DFT results

Within AM05, PbGe (space group No. 216) (remark: doubtful: it includes the strain energy of another functional's geometry) is found to have a formation energy of 0.3 eV per atom. Within PBE, ordered Sc0.5Ga0.5N (space group No. 26) (remark: doubtful: it includes the strain energy of another functional's geometry) is found to have a formation energy of -1.0 eV per atom. Within r2SCAN, ReMoWO9 (space group P3m1) is found to have a formation energy of -2.0 eV per atom. A sheet of Zr2Sn2S4Te3Se was studied in PET-OMat-S (machine-learned potential), where its formation energy equals -0.7 eV per atom. Y3Sb2P (space group No. 71) was studied in MACE-MPA-0 (machine-learned potential), where its formation energy equals -1.3 eV per atom. Within PBEsol, LuAlO3 (space group Imma) is found to have a formation energy of -3.4 eV per atom. LaIrSi3 (space group No. 107) was studied in PBEsol, where its formation energy equals -0.9 eV per atom. ordered MgSi0.75Ge0.25N2 (space group No. 1) was studied in PET-MAD-S 1.6 (machine-learned potential), where its formation energy equals -1.2 eV per atom. cubic Laves phase SrPd2 was studied in AM05 (remark: doubtful: it includes the strain energy of another functional's geometry), where its formation energy equals -0.6 eV per atom. Within PBEsol, Zr2SnPtS8 (space group No. 12) (remark: doubtful: it includes the strain energy of another functional's geometry) is found to have a formation energy of -0.9 eV per atom. Within PBEsol+D3(BJ), 1T-SnSe2 (remark: doubtful: it includes the strain energy of another functional's geometry) is found to have a formation energy of -0.4 eV per atom. As measured, it has a formation enthalpy of -124.7 kJ/mol, or -0.4308 eV/atom (298 K). Lu2CoRu5B4 (space group No. 65) was studied in PBEsol, where its formation energy equals -0.5 eV per atom. ordered AlP0.5Sb0.125As0.375 (space group No. 160) was studied in PBE (remark: doubtful: it includes the strain energy of another functional's geometry), where its formation energy equals -0.5 eV per atom. Within PBE, Fe4Pt4Ni3Pd (space group No. 1) is found to have a formation energy of -0.1 eV per atom. An atomically thin sheet of PbSnSeS2 was studied in LDA, where its formation energy equals -0.4 eV per atom. CoPtNi6Si8 (space group No. 6) was studied in PBEsol, where its formation energy equals -0.6 eV per atom.